Within r²SCAN, Mg$_2$ZnO$_3$ (I4/mmm) (uniaxial [110] strain of +2.4%) is found to have a mean transverse normal strain of -0.636 %.

Cd4S2SeTe (R3m) (+0.75% uniaxial strain along [1-100]) was studied in r²SCAN, where its mean transverse normal strain equals -0.264 %.